Computed values

compound, symmetry, case, method, remark, result
TiZr3Rh4, Pmmm, -, r²SCAN, -, DOS within ~0.2 eV of E_F 0.857 states/eV per atom
intermetallic Ta3NbW2Co2, Pmm2, -, HSE, "doubtful: a missing or small moment may come from starting with too little spin, or none", DOS within ~0.2 eV of E_F 0.531 states/eV per atom
PtPd3P, C2/m, -, GGA-PBEsol, -, DOS within ~0.2 eV of E_F 0.431 states/eV per atom
cubic LaTiO3, -, -, WC, -, DOS within ~0.2 eV of E_F 0.389 states/eV per atom
palladium boride (Pd2B), Pnnm, under 4 GPa, vdW-DF-cx, -, DOS within ~0.2 eV of E_F 0.274 states/eV per atom
intermetallic TaNiGa, P-62m, in the unit cell of ZrNiGa, r²SCAN, -, DOS within ~0.2 eV of E_F 0.841 states/eV per atom
intermetallic TiRhPtCu, Pmmm, -, r²SCAN, -, DOS within ~0.2 eV of E_F 0.201 states/eV per atom; average v_F 4.187 10⁵ m/s
TlGaSTe, P3m1, "biaxial ε_∥ = +1%, (0001) plane", HSE06+D3(BJ), -, DOS within ~0.2 eV of E_F 0.043 states/eV per atom
YbCu2, Fd-3m, -, r2SCAN-L, -, DOS within ~0.2 eV of E_F 0.698 states/eV per atom
intermetallic Ag2Zn3Ga3, R32, -, HSE, -, DOS within ~0.2 eV of E_F 0.129 states/eV per atom
RuNi3Al4, P4/mmm, -, HSE, -, DOS within ~0.2 eV of E_F 0.257 states/eV per atom; polycrystalline shear modulus in the Voigt-Reuss-Hill approximation 97.41 GPa; Young's modulus E in the Hill approximation 248.7 GPa; elastic stiffness c11 284.2 GPa; elastic stiffness c12 128.9 GPa; elastic stiffness c13 144.7 GPa
titanium sulfide (TiS), P-6m2, -, r²SCAN, -, DOS within ~0.2 eV of E_F 0.163 states/eV per atom; average v_F 2.536 10⁵ m/s
niobium chromium molybdenum boride (Nb4CrMoB4), P4/m, in the unit cell of Nb4CrFeB4, GGA-PBEsol, -, DOS within ~0.2 eV of E_F 0.326 states/eV per atom
HfCuSi2, P4/nmm, -, rev-vdW-DF2, -, DOS within ~0.2 eV of E_F 0.384 states/eV per atom
intermetallic TiMoRu2, P4/mmm, "biaxial ε_∥ = +1.6%, (100) plane", WC, "doubtful: the average over energy may be far from the value at the Fermi level itself, and can even change the other way", DOS within ~0.2 eV of E_F 0.768 states/eV per atom
1T-TiTe2, P-3m1, -, DFT-LDA, -, DOS within ~0.2 eV of E_F 0.481 states/eV per atom; average v_F 4.605 10⁵ m/s